{"compound": "Y4Rh3In", "space_group": "P4/mmm", "method": "r²SCAN", "spectral reflectance R(λ) at 450 nm [%]": 40, "spectral reflectance R(λ) at 550 nm [%]": 37, "spectral reflectance R(λ) at 633 nm [%]": 43, "spectral reflectance R(λ) at 650 nm [%]": 46}